First-principles data

Calculations on BaAg₄Sb₂ (P4₂/mnm, No. 136) with r2SCAN yield a number of electrons in occupied 5p states per Sb atom of 4.3 and a Sb 5p-band center vs. EF (occupied states) of -2.54 eV. With r²SCAN+U, we obtain for Ba3CeNp2O9 (P-3m1) a number of electrons in occupied 6d states per Np atom of 1.5, an occupied Np 6d band centre relative to the VBM of -4.17 eV, a number of electrons in occupied 5f states per Np atom of 3.8, an occupied Np 5f band centre relative to the VBM of -0.89 eV, a number of electrons in occupied 2p states per O atom of 4.8 and an occupied O 2p band centre relative to the VBM of -3.30 eV. Calculations on Cs₂Cd₃ScF₁₂ (R-3m, No. 166) with r2SCAN yield a number of electrons in occupied 2p states per F atom of 5.7 and a F 2p-band center vs. EF (occupied states) of -1.80 eV. With r2SCAN, we obtain for MgHfAs₂ (R-3m, No. 166) a number of electrons in occupied 5d states per Hf atom of 2.8, a number of electrons in occupied 4s states per As atom of 1.7, an As 4s-band center vs. EF (occupied states) of -11.07 eV, a number of electrons in occupied 4p states per As atom of 4.3 and an As 4p-band center vs. EF (occupied states) of -2.99 eV. Calculations on YPd4CuAl2 (R-3m) with r2SCAN yield a number of electrons in occupied 3p states per Al atom of 2.2 and an Al 3p-band center vs. EF (occupied states) of -3.42 eV. With r2SCAN, we obtain for Sc₃Mg (P4/mmm, No. 123) a number of electrons in occupied 3d states per Sc atom of 1.9 and a Sc 3d-band center vs. EF (occupied states) of -0.86 eV. With r²SCAN+U, we obtain for CuGeO3 (Pbam) a number of electrons in occupied 2p states per O atom of 5.1 and an occupied O 2p band centre relative to the VBM of -3.16 eV. With r2SCAN, we obtain for CaZn₂GaGe (Imm2, No. 44) a number of electrons in occupied 4s states per Ge atom of 1.5, a Ge 4s-band center vs. EF (occupied states) of -9.01 eV, a number of electrons in occupied 4p states per Ge atom of 3.7 and a Ge 4p-band center vs. EF (occupied states) of -3.23 eV.